Simulation summary

| Compound | Symmetry | System | Theory | Site-projected net spin of p character (PAW sphere) [electrons] |
|---|---|---|---|---|
| wurtzite AlN | P63mc | vacancy of N, charge 0, spin 1/2, about Cs symmetry, nucleus: N with 4 Al at 1.88 to 1.89 Å, 3.74 Å from the atom with the most spin, mean of 2 alike | HSE | 0.018 |
| InGaZnO4 | P2/m | Al on Ga's site next to interstitial O, Ga and Zn ordered in rows, charge +1, spin 1/2, about Cs symmetry, nucleus: O with 1 Zn at 2.00 Å and 3 In at 2.15 to 2.18 Å, 3.77 Å from the atom with the most spin, mean of 2 alike | HSE | 0.025 |